DFT results

formula, system, theory, remark, coadsorption energy E_coads of both reactant molecules (negative = bound) [eV]
hydroxylated (0001) surface of α-quartz SiO2 with 9.7 geminal Si-OH groups per nm², "etch step (*O)2SiF2 + HCl(g) + H2O(g) → (*O)SiClF2 + *OH + H2O(g) (HCl breaking the Si-O back bond, with H2O as the proton's relay), 1.44 nm² cell", rev-vdW-DF2//r2SCAN+rVV10, not checked against measurements; a proton is already shared or passed in the adsorbed state, -1.12